Computed values

When a C atom (in C5H16NSi2; bonded to 3 H and Si; one of 5 alike) of reacted SiMe3(NHSiMe3) (split into C5H16NSi2 (on Al and N) and CH3 (on Al)) on bare AlN(10-10) surface (at a coverage of 0.59/nm²) is calculated with PBEsol ΔSCF on r2SCAN+rVV10 geometries (remark: not checked against measurements; other products may be lower), the core-level C 1s binding-energy shift (relative to C bonded to 3 H and Si in gaseous SiMe3(NHSiMe3)) is -0.46 eV. We ran optB88-vdW//rev-vdW-DF2 on CH3C(CH3)O* on Pt(111) (remark: the same calculation in rev-vdW-DF2 missed its lab check) and found that its ΔE_ads (negative for stable adsorption) is -0.72 eV and its ΔEf (vs. CH4(g), H2O(g), H2(g)) is 2.09 eV. When the band of the O-H stretch of hydrogen-bonded OH bonded to Si (one mode per cell) at the reacting site after the step O-SiMe3* + AlMe2(OiPr) → O-AlMe(OiPr)* + SiMe4 (earlier: SiMe3(NMe2) binds at O-H and loses NMe2 as HNMe2) on α-cristobalite SiO2(101) with 4.9 single silanols per nm² (1.6 nm² cell) is calculated with rev-vdW-DF2 (remark: not checked against measurements; the product may have lower forms), the IR band intensity per simulation cell (electric field along the surface normal) is 450 km/mol. We ran HSE06-D3(BJ)//r2SCAN+rVV10 on the etch step *OH + *OH → *O + H2O(g) (H2O forming from OH and a neighbouring OH; once the site has reacted with 2 HF) on bare amorphous Al2O3 (at a site with one O that starts bonded to H at 0.97, Al at 1.86 and Al at 1.87 Å, whose 0.97 Å bond breaks, 1.11 nm² cell) (remark: not checked against measurements; includes a rearrangement after desorption; one patch of a glass that a learned potential made) and found that its energy required to desorb the volatile reaction product is 0.45 eV. When an ordered monolayer of the amine C4H11N (R-NH2 → RNH2*, R = butyl) on bare MgO(100) surface (4.55 molecules per square nanometre, with 2 in the computational cell) is calculated with BEEF-vdW on rev-vdW-DF2 geometries (remark: this kind of calculation missed its lab check; such changes were mostly too negative), the WF shift vs. uncoated substrate (flat-band vacuum-level step) is -1.52 eV. We ran r2SCAN on r2SCAN+rVV10 geometries on an O atom (bonded to C, and to Ru of the surface; one of 3 alike) of intact adsorbed Cr(CO)6 on 0.25 ML O(hcp)/Ru(0001)-(2×2) (at a coverage of 0.99/nm²) (remark: at best metastable, as a reacted form is lower) and found that its ground-state q_Bader(O) is -1.11 e, its final-state partial charge on O from Bader analysis, including the charge of the core hole is -0.74 e and its Bader electron gain ΔN of the adsorbate in response to core ionization (overestimates the transferred charge) is 0.85. When the ligand transfer F* + HCOOH → HCOO* + HF, which hands HCOO to a top In atom (originally bonded to 6 F) on InF3(01-12) (1.17 nm² cell) is calculated with r2SCAN+rVV10 (remark: not checked against measurements), the adsorption energy before reaction (negative if bound) is -1.19 eV, the reaction energy to the adsorbed products, referenced to the separated reactants, excluding desorption is -0.45 eV and the ΔE (separated reactants → separated products, most stable surface structure found) is -0.64 eV. When gaseous GeEtCl2 (name: dichloro(ethyl)germanium) is calculated with G0W0@ωB97X-D3(BJ)//ωB97X-D3(BJ) (remark: not checked against measurements), the ionization energy of occupied level 19, counted from the highest, degenerate levels grouped is 25.4 eV. We ran r2SCAN+rVV10 on the reaction Si-O + H2 → Si-H + H-O of one molecule with one Si-O bond in Zn2SiO4 glass (at one 1.6 Å bond picked for a low transition state, with the attacked Si bonded to 4 O, and the leaving O to 1 Si and 1 Zn at an angle of 109° to the bond, before the molecule comes) (remark: a learned potential made the glass) and found that its partial charge of the attacked silicon from Bader analysis is 3.22 e and its AIM charge on the departing oxygen atom is -1.50 e. We ran DFT (PBEsol) on a kink in the [1-11]-oriented step on the (110) surface of NiAl (nickel monoaluminide) (Pm-3m) (no reconstruction, vicinal (10 7 -2) cell with kinks every 11.6 Å along the step and 8.5 Å terraces, kink missing 0.5 Al atoms compared with bulk plus terraces, Ni with coordination number 7 at a 2.98 Å cutoff) and found that its atomic shift from the bulk-truncated position perpendicular to the vicinal plane (positive toward the vacuum) is -0.22 Å, its average change from bulk in the lengths of bonds to neighboring atoms is -3.6 % and its mean energy of the filled d states (EF set to zero) is -1.59 eV. When Al on Hf's site next to Ta on Hf's site in HfZrO4 (Pc) (polar orthorhombic phase, Hf and Zr in alternate (001) planes, charge -1, spin 1/2, about C1 symmetry, nucleus: Zr with 7 O at 2.08 to 2.29 Å, 3.39 Å from the atom with the most spin) is calculated with PBEsol on HSE06 geometries (remark: not checked against measurements), the ⁹¹Zr quadrupole coupling constant CQ is 31.4 MHz. We ran HSE06 hybrid DFT on a Ge vacancy near the interface of HfO2 on Ge(001) (7.5 Å into the Ge from interface 1, the upper (001) face of Ge against HfO2, at a site bonded to 4 Ge) (remark: one site in one model; includes a wider rearrangement of the stack; a nearby site is lower; a lower state of another sort isn't counted; not converged with the cell's size; this method missed its lab check) and found that its effective Hubbard correlation energy U of the defect at charge 0 is 0.55 eV. We ran optB88-vdW//rev-vdW-DF2 on CH2CHCH* dissociation to CHCHCH* and H* on C54-phase TiSi2(131) with mixed Si/Ti termination (indexed with a < b < c) (remark: not checked against measurements) and found that its reaction energy at infinite separation of the adsorbed species is 0.14 eV. When a cluster of 6 tin atoms on adsorbate-free CoSi2(111) whose surface is a Si-Co-Si trilayer (energetically preferred 3D or upright adsorption geometry) is calculated with r2SCAN+rVV10, the shortest Sn-Sn distance in the cluster is 2.85 Å, the closest contact with a surface Co atom is 2.51 Å, the net Bader charge of the cluster is 1.43 e, the total Hirshfeld spin moment of the cluster is 0.0 μ_B and the cluster–support adhesion energy, E_adh (gas-phase cluster fixed in the adsorbed geometry as reference, positive for binding) is 11.90 eV. We ran HSE06 ΔSCF on r2SCAN+rVV10 geometries on a surface Ti atom (bonded to 2 F and 3 O, and to 2 O of the adsorbate; 1.0 Å below the adsorbate-free surface's top heavy atom) beside intact adsorbed acetylacetone (enol) on fluorinated anatase TiO2(101), with 5.2 terminal F and 5.2 bridging F per nm² (coverage 0.86 per nm²) (remark: its lab check passed, but had no case like this; a bond of the surface opens; less sure, as electrons probably drifted into a level that the hole pulls down; less sure for a transition metal in a compound) and found that its EB(Ti 2p3/2) − EB(substrate Ti 2p3/2) is 0.78 eV. We ran optB88-vdW//rev-vdW-DF2 on the reaction AlH(CH3)2Cl* + RuCl3* → Al(CH3)2Cl* + RuHCl3* on the Al/Ru-terminated RuAl(110) surface (remark: this method puts whole depositions too far uphill) and found that its reaction energy at infinite separation of the adsorbed species is -0.76 eV.